Compound  Space group  Case  experiment  Functional  Remark  Work function Φ [eV]
Ti4CuBi2  I4/mcm  (101) surface, 4.4 Å film  -  r2SCAN  -  4.20
(110)-oriented BNi surface  I4_1/amd  t_film = 5.2 Å  -  HSE06  -  5.40
(10-11)-oriented Pd3S2 surface  R32  t_film = 8.7 Å  -  r2SCAN  -  4.89
(100)-oriented Mn3Si surface  Pmmn  t_film = 6.1 Å  -  PBEsol  doubtful  4.81
(11-20)-oriented AgRu surface  R-3m  t_film = 9.5 Å  -  r2SCAN  -  4.30
(10-11)-oriented hexagonal close-packed Ru surface  -  t_film = 8.2 Å  Ru (P63/mmc): work function 4.52 eV (mean of literature values, surface cleanliness less certain)  HSEsol  -  5.05
Fe5PtPd3Ni  P4mm  (110) surface, 3.7 Å film  -  HSE06  -  4.55
InPd2Ti2  -  thin (100)-oriented layer, approximately 11 Å thick, indexed in the ordered unit cell, with Pt on the outermost Pd sites  -  vdW-DF-cx  doubtful: the cells may be in different spin or electronic states, so their differences needn't come from the stated change  3.71
(100)-oriented Hf8Si surface  I4/mmm  t_film = 18.6 Å  -  HSE06  -  3.60
(110)-oriented Al5Fe3 surface  P4/mmm  t_film = 8.3 Å  -  PBEsol  -  4.63
(101)-oriented Al3NbPd2 surface  P4/mmm  t_film = 5.6 Å  -  MS-PBEl  -  4.37
(110)-oriented Ni3Se4Te2 surface  C2/m  t_film = 3.6 Å  -  HSEsol  -  4.83